Q: What does r2SCAN+rVV10 give for amorphous Zr–Ta–O (18.4 at.% Zr, 12.8 at.% Ta and 68.8 at.% O) (remark: a learned potential made the glass)?
A: The gravimetric density is 6.640 g cm⁻³, the Young's modulus of elasticity is 124 GPa, the average cation coordination number is 6.31, the average bond length is 2.080 Å and the energy of formation from the elements is -3.39 eV/atom.

Task: estimate the r2SCAN+rVV10 result for amorphous Ge–Si–O (27 at.% Ge, 6.3 at.% Si and 66.7 at.% O) (remark: a learned potential made the glass).
Answer: gravimetric density 3.439 g cm⁻³, Young's modulus of elasticity 50.2 GPa, average cation coordination number 4.06, average bond length 1.728 Å and energy of formation from the elements -1.94 eV/atom

Task: estimate the DFT (r2SCAN) result for amorphous Al–Y–O–N (39.6 at.% Al, 3.4 at.% Y, 41.6 at.% O and 15.4 at.% N) (remark: a learned potential made the glass).
Answer: low-frequency dielectric constant 9.89

Task: estimate the DFT (r2SCAN) result for amorphous Si55Ca45 oxynitride with 55% N (remark: a learned potential made the glass).
Answer: low-frequency dielectric constant 11.3

Task: estimate the DFT (r2SCAN) result for amorphous Fe67B28C5 (remark: a learned potential made the glass).
Answer: gravimetric density 7.080 g cm⁻³, mean coordination 11.6, average bond length 2.381 Å and energy of formation from the elements 0.0205 eV/atom

Q: What does r2SCAN with HSE06's shift give for amorphous GeSiSe (atomic ratio Ge:Si:Se = 50:8:42) (remark: a learned potential made the glass)?
A: The refractive index at 1550 nm is 3.774.

Q: What does r2SCAN+rVV10 give for amorphous Zn30Sn28In24Ga18 oxide (remark: a learned potential made the glass)?
A: The gravimetric density is 6.316 g cm⁻³, the Young's modulus of elasticity is 110 GPa, the average cation coordination number is 5.21, the average bond length is 2.051 Å and the energy of formation from the elements is -1.77 eV/atom.

Task: estimate the DFT (r2SCAN) result for amorphous Al–Te–O (7.3 at.% Al, 27.3 at.% Te and 65.5 at.% O) (remark: a learned potential made the glass).
Answer: low-frequency dielectric constant 18.8

Task: estimate the r2SCAN+rVV10 result for amorphous Hf–La–O (20.5 at.% Hf, 15.4 at.% La and 64.1 at.% O) (remark: a learned potential made the glass).
Answer: gravimetric density 7.984 g cm⁻³, Young's modulus of elasticity 106 GPa, average cation coordination number 6.64, average bond length 2.293 Å and energy of formation from the elements -3.76 eV/atom

Task: estimate the hybrid DFT (HSE06) result for amorphous SiSbTeSe (atomic ratio Si:Sb:Te:Se = 16:15:34.5:34.5) (remark: a learned potential made the glass).
Answer: calculated band gap (tail states excluded) 1.82 eV

Task: estimate the DFT (r2SCAN) result for amorphous Si–Sr–Zr–Al–O (17.1 at.% Si, 10 at.% Sr, 7.4 at.% Zr, 2.6 at.% Al and 62.9 at.% O) (remark: a learned potential made the glass).
Answer: low-frequency dielectric constant 9.15

Task: estimate the r2SCAN+rVV10 result for amorphous GeSbTeSe (atomic ratio Ge:Sb:Te:Se = 22:7:28:43) (remark: a learned potential made the glass).
Answer: gravimetric density 4.865 g cm⁻³, Young's modulus of elasticity 18.7 GPa, mean coordination 2.55, average bond length 2.528 Å and energy of formation from the elements -0.100 eV/atom

Task: estimate the DFT (r2SCAN) result for amorphous Ti69Hf25Al6 oxide (remark: a learned potential made the glass).
Answer: low-frequency dielectric constant 26.8

Q: What does DFT (r2SCAN) give for amorphous Hf–Nb–La–Zr–O (19.4 at.% Hf, 6.3 at.% Nb, 4 at.% La, 3.3 at.% Zr and 67.1 at.% O) (remark: a learned potential made the glass)?
A: The low-frequency dielectric constant is 23.8.

Q: What does DFT (r2SCAN) give for amorphous Zn–Ga–Si–In–O (22.2 at.% Zn, 9.4 at.% Ga, 8.5 at.% Si, 2.6 at.% In and 57.3 at.% O) (remark: a learned potential made the glass)?
A: The low-frequency dielectric constant is 9.87.

Q: What does r2SCAN with HSE06's shift give for amorphous Al51Ti38Sr11 oxide (remark: a learned potential made the glass)?
A: The calculated Tauc-plot optical bandgap is 4.47 eV and the refractive index at 633 nm is 1.938.

Task: estimate the r2SCAN with HSE06's shift result for amorphous Zr–Zn–Hf–Te–O (8.7 at.% Zr, 4.9 at.% Zn, 2.1 at.% Hf, 19.2 at.% Te and 65 at.% O) (remark: a learned potential made the glass).
Answer: calculated Tauc-plot optical bandgap 3.94 eV and refractive index at 633 nm 2.107

Q: What does r2SCAN with HSE06's shift give for amorphous Si–B–Ge–Mg–O (18.8 at.% Si, 10.1 at.% B, 3.6 at.% Ge, 3.6 at.% Mg and 63.8 at.% O) (remark: a learned potential made the glass)?
A: The calculated Tauc-plot optical bandgap is 6.19 eV and the refractive index at 633 nm is 1.485.

Task: estimate the r2SCAN with HSE06's shift result for amorphous AsSe (atomic ratio As:Se = 38:62) (remark: a learned potential made the glass).
Answer: refractive index at 1550 nm 2.862

Q: What does DFT (r2SCAN) give for amorphous W–Te–O (3.5 at.% W, 28.6 at.% Te and 67.8 at.% O) (remark: a learned potential made the glass)?
A: The low-frequency dielectric constant is 26.0.

Q: What does r2SCAN+rVV10 give for amorphous Si–La–Ba–K–O (27 at.% Si, 4 at.% La, 2.9 at.% Ba, 2.2 at.% K and 64 at.% O) (remark: a learned potential made the glass)?
A: The gravimetric density is 3.176 g cm⁻³, the Young's modulus of elasticity is 56.9 GPa, the average cation coordination number is 4.76, the average bond length is 2.033 Å and the energy of formation from the elements is -3.08 eV/atom.

Task: estimate the r2SCAN+D3 result for amorphous GeSbSe (atomic ratio Ge:Sb:Se = 6:17:77) (remark: a learned potential made the glass).
Answer: calculated band gap (tail states excluded) 1.15 eV

Task: estimate the DFT (r2SCAN) result for amorphous In–Ga–Mg–Zn–O (20.4 at.% In, 13.3 at.% Ga, 5 at.% Mg, 2.9 at.% Zn and 58.4 at.% O) (remark: a learned potential made the glass).
Answer: low-frequency dielectric constant 15.1

Task: estimate the a learned potential result for amorphous Ge30Si20Se31Te19.
Answer: specific mass 4.216 g cm⁻³, atomic density (N) 33.35 atoms/nm³ and mean coordination number ⟨r⟩ 3.022

Q: What does r2SCAN+rVV10 give for amorphous Hf–La–Si–O (18.1 at.% Hf, 8.7 at.% La, 8 at.% Si and 65.2 at.% O) (remark: a learned potential made the glass)?
A: The gravimetric density is 7.010 g cm⁻³, the Young's modulus of elasticity is 105 GPa, the average cation coordination number is 5.93, the average bond length is 2.150 Å and the energy of formation from the elements is -3.58 eV/atom.

Q: What does r2SCAN with HSE06's shift give for amorphous Al84Hf10Ba6 oxide (remark: a learned potential made the glass)?
A: The calculated Tauc-plot optical bandgap is 5.81 eV and the refractive index at 633 nm is 1.727.

Task: estimate the r2SCAN+D3 result for amorphous As35Ge19S46 (remark: a learned potential made the glass).
Answer: form. energy -0.111 eV/atom

Q: What does r2SCAN+rVV10 give for amorphous Si–Y–Li–O (21.9 at.% Si, 10.6 at.% Y, 5.3 at.% Li and 62.3 at.% O) (remark: a learned potential made the glass)?
A: The gravimetric density is 3.234 g cm⁻³, the Young's modulus of elasticity is 77.9 GPa, the average cation coordination number is 4.60, the average bond length is 1.926 Å and the energy of formation from the elements is -3.19 eV/atom.

Q: What does DFT (r2SCAN) give for amorphous Sb38As7Se55 (remark: a learned potential made the glass)?
A: The low-frequency dielectric constant is 25.9.

Q: What does r2SCAN+rVV10 give for amorphous Al–Zr–O (25.6 at.% Al, 12 at.% Zr and 62.4 at.% O) (remark: a learned potential made the glass)?
A: The gravimetric density is 4.057 g cm⁻³, the Young's modulus of elasticity is 150 GPa, the average cation coordination number is 5.15, the average bond length is 1.932 Å and the energy of formation from the elements is -3.37 eV/atom.

Q: What does r2SCAN with HSE06's shift give for amorphous GeTeSe (atomic ratio Ge:Te:Se = 20:36:44) (remark: a learned potential made the glass)?
A: The refractive index at 1550 nm is 3.138.

Q: What does DFT (r2SCAN) give for amorphous Ta–Hf–O (19 at.% Ta, 11.2 at.% Hf and 69.8 at.% O) (remark: a learned potential made the glass)?
A: The low-frequency dielectric constant is 18.3.